Computed values

bismuth niobium oxide (Bi24Nb2O41) (P222), (101) facet by r²SCAN => surface energy γ 0.59 J m⁻²
intermetallic RuCu2Ga7 (P4/mnc), (101) facet by r²SCAN => surface energy γ 1.01 J m⁻²
monoclinic double perovskite Sr2ScNbO6, (11-1) facet by r²SCAN+rVV10 => surface energy γ 1.45 J m⁻²
nickel niobium oxide (Ni4Nb2O9) (P-3c1), (10-10) facet by r²SCAN+U => surface energy γ 1.20 J m⁻²
spinel Lu2MgS4, (210) facet by r²SCAN => surface energy γ 0.86 J m⁻²
BaSrZnP2 (Cmc21), (150) surface by r²SCAN+rVV10 => surface energy γ 0.88 J m⁻²
intermetallic Ta8Ir (I4/mmm), (411) facet by r²SCAN+rVV10 => surface energy γ 3.21 J m⁻²
hexagonal close-packed titanium, (20-23) facet by r²SCAN => surface energy γ 2.15 J m⁻² [expt.: Ti (P63/mmc): mean surface energy 1.7 J/m²]
ScAgSn2 (P4/mmm), (211) surface by r²SCAN => surface energy γ 0.70 J m⁻²
Ba2Zn2Sb2O (P63/mmc), (11-21) facet by r²SCAN+rVV10 => surface energy γ 0.82 J m⁻²
intermetallic NiIr3 (I4/mmm), (111) facet by r²SCAN => surface energy γ 2.67 J m⁻²
barium zirconium sulfide (Ba6ZrS8) (Fm-3m), (100) facet by r²SCAN => surface energy γ 0.35 J m⁻²
calcium copper phosphide (CaCu4P2) (P42/mnm), (111) facet by r²SCAN => surface energy γ 1.04 J m⁻²
intermetallic Y5Ga3 (P63/mcm), (10-11) facet by r²SCAN => surface energy γ 1.16 J m⁻²
CsTe2O6 (R-3m), (01-15) surface by r²SCAN (remark: may be polar) => surface energy γ 0.73 J m⁻²
inverse Heusler Fe2CoSi (F-43m), (331) surface by r²SCAN => surface energy γ 2.46 J m⁻²
ordered Hg0.25Zn0.75Te (Pmn21), (120) facet by r²SCAN => surface energy γ 0.21 J m⁻²
BaPdGe2 (Cmcm), (150) surface by r²SCAN => surface energy γ 0.72 J m⁻²
Ag2InBSe4 (I-4), (110) surface by r²SCAN => surface energy γ 0.30 J m⁻²
Sc4SiN3 (P63/mmc), (10-11) facet by r²SCAN => surface energy γ 1.69 J m⁻²
intermetallic HgCd2 (I4/mmm), (100) facet by r²SCAN => surface energy γ 0.48 J m⁻²
Sr4Al6O12Se (I-43m), (111) surface by r²SCAN+rVV10 (remark: may be polar) => surface energy γ 1.47 J m⁻²
Zn(OH)Cl (P63mc), (10-10) facet by r²SCAN+rVV10 => surface energy γ 0.37 J m⁻²
SrFeSbO6 (P312), (11-20) facet by r²SCAN (remark: may be polar) => surface energy γ 1.29 J m⁻²
GaAlN2 (Pna21), (210) surface by r²SCAN+rVV10 => surface energy γ 2.42 J m⁻²
lithium titanium oxide (LiTiO2) (I41/amd), (100) facet by r²SCAN => surface energy γ 1.13 J m⁻²
ilmenite silver antimonate (R-3), (0001) facet by r²SCAN => surface energy γ 0.29 J m⁻²
Sr3Cu4Zn4 (Immm), (100) surface by r²SCAN => surface energy γ 0.84 J m⁻²
europium gadolinium telluride (EuGd2Te4) (P2/m), (10-1) facet by r²SCAN => surface energy γ 0.40 J m⁻²
Cu2HgSnSeS3 (Cm), (110) surface by r²SCAN => surface energy γ 0.40 J m⁻²
Ag2ZnSiTe4 (I-4), (100) facet by r²SCAN (remark: perhaps lowered by a distortion) => surface energy γ 0.35 J m⁻²
AgBSe2 (Cc), (001) facet by r²SCAN+rVV10 => surface energy γ 0.38 J m⁻²